- Zr4CoPt (P4/mcc), (1 0 1) face, film thickness 4.1 Å: r2SCAN meta-GGA density of states within about 0.2 eV of the Fermi energy 1.218 states/eV per atom
- HfTiSe4 (P2/m), V substituting for Ti, 1 in 4: r2SCAN+D3(BJ) density of states within about 0.4 eV of the Fermi energy 0.237 states/eV per atom, DOS spin polarization near EF 42.89 %, total magnetization of the cell 1.47 μ_B, maximum site-projected spin moment 1.610 μ_B
- Na2Li2PbSb2 (R-3m), (0001) face, film thickness 8.4 Å: TASK electron affinity χ 0.56 eV
- Ba3CaFe2O9 (P-3m1), nickel-for-iron substitution (Ni_Fe), 1 of 6 replaced: HSE06 hybrid DFT theoretical maximum bandgap in the neighbourhood of the Fermi energy 1.308 eV, theoretical HOMO-LUMO gap 0.229 eV, total magnetization of the cell 4 μ_B, maximum site-projected spin moment 2.733 μ_B
- Al7As3Sb4 (R3m), phosphorus-for-arsenic substitution (P_As) (site 2 of 3), 1 of 12 replaced: DD-r2SCANH theoretical maximum bandgap in the neighbourhood of the Fermi energy 1.339 eV, theoretical HOMO-LUMO gap 1.339 eV
- Pt2NiGa (P4/mmm): DFT (PBEsol) lattice parameter along the a axis 3.870 Å, unit-cell parameter c 3.612 Å
- ordered Mg0.5Zn0.5La (Fm-3m), (1 1 0) face, film thickness 8.0 Å: r2SCAN meta-GGA nearest-neighbor distance averaged over all atoms 3.220 Å, geometric slab thickness excluding atomic radii 5.937 Å, shortest interatomic distance 3.109 Å
- Ca4IrO6 (R-3c), molybdenum-for-iridium substitution (Mo_Ir), 1 of 4 replaced: DFT (PBEsol) total magnetization of the cell 1 μ_B, maximum site-projected spin moment 0.266 μ_B
- BaSr3Pd (Cmc2_1), (1 1 0) face, film thickness 22.2 Å: vdW-DF3-opt2 (remark: doubtful: it includes the strain energy of another functional's geometry) surface energy 0.58 J/m^2
- SrAgVO4 (P2_1/m), neutral strontium vacancy (Vac_Sr), 28-site supercell, all Δμ = 0 relative to the elemental phases: r2SCAN meta-GGA (remark: doubtful: it includes the strain energy of another functional's geometry) formation enthalpy 8.61 eV
- ZrAu2Ga (Fm-3m), copper-for-gold substitution (Cu_Au), 1 of 16 replaced: r2SCAN meta-GGA density of states within about 0.4 eV of the Fermi energy 0.325 states/eV per atom
- In2Sn3S7 (P2_1/m), neutral sulfur vacancy (V_S) (site 6 of 7), 48 atoms per supercell: r2SCAN meta-GGA mean outward NN displacement Δr around the defect 0.243 Å, largest displacement of a host atom 0.612 Å
- SrAg7Zn5 (C2), neutral silver interstitial (Ag_i), 26 atoms per supercell: r2SCAN meta-GGA density of states within about 0.4 eV of the Fermi energy 0.299 states/eV per atom
- ZrMnPt2 (I-4m2), (100) surface, 5.9 Å film: vdW-DF-C09 WF 4.11 eV
- Ir3Rh (Pm-3m), (1 1 1) face, film thickness 8.8 Å: r2SCAN+SOC (remark: doubtful) density of states within about 0.2 eV of the Fermi energy 1.046 states/eV per atom
- NbAuAl (P-6m2), (11-20) face, film thickness 8.7 Å: DFT (PBEsol) density of states within about 0.2 eV of the Fermi energy 0.580 states/eV per atom
- RbKPb2I6 (R3), neutral hydrogen in an interstitial position (H_i), 30 atoms per supercell: r2SCAN meta-GGA largest displacement of a host atom 1.556 Å
- CaCo2Si2, (100) surface slab, approximately 10 Å thick, with Zn on the outermost Co sites: r2SCAN meta-GGA WF 4.16 eV
- Sc3Zr (P-6m2), (11-20) surface, 8.1 Å film: HSE06 hybrid DFT density of states within about 0.2 eV of the Fermi energy 1.058 states/eV per atom
- SrMg2Zn2 (I4/mmm): rMS-RPBEl density of states within about 0.4 eV of the Fermi energy 0.579 states/eV per atom
- Ge2Si3C5 (Imm2): HSE06 hybrid DFT theoretical band gap 0.00 eV
- hcp cobalt, (0001) face, film thickness 17.9 Å: LDA (VWN) magnetization M 1.57 μB per atom
- scandium(III) selenide (R-3m): rVV10 formation enthalpy -1.64 eV atom⁻¹
- Sr2TiTaO6 (Fm-3m), Sc substituting for Sr, 1 in 8: DFT (PBEsol) (remark: doubtful: the cell's symmetry or starting geometry may have kept it from a lower structure) energy of substitution 3.02 eV
- Mn2VPO7 (Cm): optPBE-vdW maximum site-projected spin moment 4.342 μ_B
- Zr4GaSnN2 (P-6m2), neutral nitrogen vacancy (V_N), 32-site supercell, all Δμ = 0 relative to the elemental phases: SevenNet-l3i5 (machine-learned potential) formation enthalpy 3.84 eV
- Co7Ga3 (C2/m): DFT (PBEsol) softest optical mode frequency at q = 0 (negative if unstable) 99.11 cm⁻¹
- In3GaAl3N7 (Cm), carbon-for-nitrogen substitution (C_N) (site 7 of 7), 1 of 21 replaced: HSE06 hybrid DFT theoretical maximum bandgap in the neighbourhood of the Fermi energy 1.196 eV, theoretical HOMO-LUMO gap 1.196 eV, total magnetization of the cell 1 μ_B, maximum site-projected spin moment 0.406 μ_B
- Ba4CaAl5Sn (P-6m2), neutral aluminum vacancy (V_Al) (3-fold site), 33 atoms per supercell: r2SCAN meta-GGA mean outward NN displacement Δr around the defect -0.055 Å, largest displacement of a host atom 0.218 Å
- Si4C3Ge (Pmn2_1), neutral silicon vacancy (V_Si) (next to 3 C and 1 Ge), 32 atoms per supercell: optB88-vdW density of states within about 0.4 eV of the Fermi energy 0.103 states/eV per atom
- MnAl (P4/mmm), (101) surface, 12.8 Å film: WC (remark: doubtful: it includes the strain energy of another functional's geometry) surface energy 1.98 J/m^2
- LaIr2Ga2 (P4/nmm): BLYP (remark: doubtful: it includes the strain energy of another functional's geometry) formation enthalpy -0.71 eV atom⁻¹